Calculated properties

formula & functional & remark & result \\
\hline
C diffusion along the Σ5 (001) twist grain boundary in bcc Mo & r2SCAN & this method missed its lab check & diffusion activation energy along [310], including any defect formation 1.94 eV; diffusion activation energy along [-130], including any defect formation 1.94 eV; activation energy in the easiest direction minus the bulk value 0.62 eV; activation energy in the easiest direction minus the bulk value, plus the segregation energy -2.35 eV \\
lattice diffusion of O in Cu & rev-vdW-DF2 & the same calculation in r2SCAN missed its lab check & diffusion activation energy Q, including any defect formation 0.51 eV \\
N diffusion along the Σ7 (0001) twist grain boundary in hcp Ru & RPBE & the same calculation in r2SCAN missed its lab check & diffusion activation energy along [3-1-20], including any defect formation 1.49 eV; diffusion activation energy along [-15-40], including any defect formation 1.49 eV; activation energy in the easiest direction minus the bulk value 0.62 eV; activation energy in the easiest direction minus the bulk value, plus the segregation energy -0.75 eV \\
Ga diffusion in bulk fcc Ir & RPBE & the same calculation in r2SCAN missed its lab check & diffusion activation energy Q, including any defect formation 3.73 eV \\